DFT-LDA predicts that rhombohedral SnCu2Ca (R-3m) has a density of states within about 0.2 eV of the Fermi level of 0.268 states/eV per atom.
mBEEF predicts that MoN (Pm-3m) has a density of states within about 0.2 eV of the Fermi level of 0.357 states/eV per atom.
HISS gives orthorhombic Ni5Hf (Cmmm) ((100) plane strained biaxially by -3%) a density of states within about 0.2 eV of the Fermi level of 0.304 states/eV per atom, an energy relative to the unstrained cell of 20.62 meV/atom and a mean in-plane stress, positive in tension of -9.934 GPa.
DFT (PBEsol) predicts that tetragonal AlIr2ZrCa (I-4m2) has a density of states within about 0.2 eV of the Fermi level of 0.502 states/eV per atom, a shear modulus (Hill average) of 34.30 GPa, a Young's modulus (Hill average) of 94.46 GPa, an elastic constant C11 of 149.2 GPa, an elastic constant C12 of 107.6 GPa and an elastic constant C13 of 109.4 GPa.
r2SCAN-L predicts that eta-Sn4Au (Ccce) ((010) plane strained biaxially by -0.8%) has a density of states within about 0.2 eV of the Fermi level of 0.432 states/eV per atom.
SOGGA predicts that CuAlSn2O6 (R3) (at 8 GPa) has a density of states within about 0.2 eV of the Fermi level of 0.654 states/eV per atom.
rSCAN gives A15 trichromium silicide a density of states within about 0.2 eV of the Fermi level of 0.664 states/eV per atom.
HISS gives trigonal WMoSi2C4 (P3m1) a density of states within about 0.2 eV of the Fermi level of 0.246 states/eV per atom.
WC+SOC predicts that Si4C3Ge (P-43m) has a density of states within about 0.2 eV of the Fermi level of 0.132 states/eV per atom.
optB86b-vdW predicts that hexagonal Zn3Pt (P6_3/mmc) has a density of states within about 0.2 eV of the Fermi level of 0.309 states/eV per atom.
HSE12s predicts that hexagonal Mo2P3 (P-6m2) has a density of states within about 0.2 eV of the Fermi level of 0.164 states/eV per atom.
AM05 gives tetragonal ZnPd3Mg2 (P4/mmm) a density of states within about 0.2 eV of the Fermi level of 0.278 states/eV per atom.
r2SCAN+SOC gives trigonal VZr2HfN4 (P3m1) a density of states within about 0.2 eV of the Fermi level of 0.509 states/eV per atom.
DFT (r2SCAN) gives tetragonal Ni2MoMgC (P4/mmm) (in the MgFeNi2C lattice) a density of states within about 0.2 eV of the Fermi level of 0.586 states/eV per atom, a spin polarisation near the Fermi level of -58.23 % and a largest spin moment on one atom of 0.407 μB.
DFT-LDA gives V2MoCr (F-43m) (+1.5% biaxial strain in the (001) plane) a density of states within about 0.2 eV of the Fermi level of 0.834 states/eV per atom, a mean Fermi velocity of 5.121 10⁵ m/s, an energy relative to the unstrained cell of 8.107 meV/atom and a mean in-plane stress, positive in tension of 6.671 GPa.
DFT-LDA gives tetragonal InLaY2O (P4/mmm) (in the Y2ScInO lattice) a density of states within about 0.2 eV of the Fermi level of 0.437 states/eV per atom.
AM05 predicts that tetragonal AlAgAu2 (P4/mmm) has a density of states within about 0.2 eV of the Fermi level of 0.265 states/eV per atom and a mean Fermi velocity of 10.88 10⁵ m/s.
DFT (PBEsol) predicts that Sn5Ge2Si3 (R3m) (at 2 GPa) has a density of states within about 0.2 eV of the Fermi level of 0.196 states/eV per atom.
r2SCAN+rVV10 predicts that tetragonal In2Mg6O (P4/mmm) (remark: doubtful: the average over energy may be far from the value at the Fermi level itself, and can even change the other way) has a density of states within about 0.2 eV of the Fermi level of 0.294 states/eV per atom.
r2SCAN+SOC gives cubic ruthenium aluminide (RuAl) (P2_13) (in the PtAl lattice) a density of states within about 0.2 eV of the Fermi level of 0.778 states/eV per atom.
DFT (r2SCAN) predicts that Li3Tl (Fm-3m) (at 1.5 GPa) has a density of states within about 0.2 eV of the Fermi level of 0.351 states/eV per atom and a mean Fermi velocity of 9.314 10⁵ m/s.
r2SCAN+rVV10 gives RhAuSn2 (P-3m1) a density of states within about 0.2 eV of the Fermi level of 0.406 states/eV per atom, a Drude plasma energy (mean over directions) of 6.970 eV, a Drude plasma energy (in the basal plane) of 7.706 eV, a Drude plasma energy (along c) of 5.194 eV, a resistivity times mean free path, ρλ (mean over directions) of 10.22 10⁻¹⁶ Ω m² and a resistivity times mean free path, ρλ (in the basal plane) of 8.372 10⁻¹⁶ Ω m².
r2SCAN+rVV10 predicts that hexagonal SnRh3 (P6_3/mmc) (in the Ni3Sn lattice) (remark: doubtful) has a density of states within about 0.2 eV of the Fermi level of 0.655 states/eV per atom.
SOGGA predicts that cubic GaNiPtHf (F-43m) has a density of states within about 0.2 eV of the Fermi level of 0.612 states/eV per atom and a mean Fermi velocity of 4.286 10⁵ m/s.